Simulation summary

formula & space group & case & theory & remark & result \\
\hline
tetragonal lithium barium sulfide (Li$_{2}$BaS$_{2}$) & I4/mmm & - & PBEsol & - & calculated smallest direct gap 1.775 eV \\
β-Al2TiO5 & Cmcm & - & AM05 & - & calculated smallest direct gap 3.254 eV \\
rhombohedral CdZn$_{3}$SeTe$_{3}$ & R3m & - & r2SCAN+D4 & - & mean atomic volume 28.3 A^3/atom \\
InAlPAs & P3m1 & - & LDA & - & mean atomic volume 23.5 A^3/atom \\
ordered CuS0.25Se0.25Te0.5 & P3m1 & - & PBEsol+D3(BJ) & - & density of electronic states g(E) within roughly 0.2 eV on either side of the Fermi level 0.743 states/eV per atom \\
trigonal strontium ruthenium oxide (SrRu$_{2}$O$_{6}$) & P-31m & -3% isotropic strain within the (0001) plane & LDA & - & mean atomic volume 12.8 A^3/atom \\
trigonal cadmium mercury telluride (Cd$_{5}$HgTe$_{6}$) & P31m & - & PBEsol & - & elastic stiffness c13 27.64 GPa; elastic stiffness c33 70.79 GPa; elastic stiffness c44 11.48 GPa; Hill-averaged Poisson ratio 0.350; polycrystalline P-wave velocity 3.102 km/s; transverse wave speed c$_{T}$ in a polycrystalline solid 1.488 km/s \\
orthorhombic tantalum phosphide (Ta$_{3}$P$_{5}$) & Cmcm & - & HSE06 & - & mean atomic volume 18.5 A^3/atom \\
PtNiSi4 & R-3m & - & PBEsol & - & ΔH$_{f}$ -0.45 eV atom⁻¹ \\
tetragonal WPd$_{3}$ intermetallic & I4/mmm & under uniaxial strain of -1% in the [110] direction & HSE06 & without LO-TO splitting & highest optical phonon frequency at Γ 245 cm⁻¹ \\
orthorhombic Ta$_{4}$Pd$_{5}$Au intermetallic & Cmmm & - & MS0 & - & mean atomic volume 15.7 A^3/atom \\
tetragonal CsMg$_{4}$PAs$_{2}$ & P4/mmm & +1% isotropic strain within the (100) plane & LDA & - & calculated energy band gap 1.17 eV \\
Mg2PN3 & Cmc21 & +0.5% uniaxial strain along [001] & r2SCAN+D3(BJ) & - & E$_{strain}$ 0.128 meV per atom; σ (uniaxial, tension positive) 0.771 GPa \\
Mg2ZnO3 & Immm & at 8 GPa & r²SCAN & - & mean atomic volume 9.0 A^3/atom \\
WSTe & R3m & at 4.5 GPa & r2SCAN+D3(BJ) & - & a-axis lattice constant 3.304 Å; lattice constant c 18.93 Å; ρ$_{calc}$ 9.559 g/cm3; average nearest-neighbor distance 2.505 Å; d$_{min}$(Te–first shell) 2.694 Å; longest Te bond length in the first coordination shell 2.694 Å \\
tetragonal AuIn$_{5}$ intermetallic & P4/mmm & - & MS2 & doubtful: it includes the strain energy of another functional's geometry & ΔH$_{f}$ -0.04 eV atom⁻¹ \\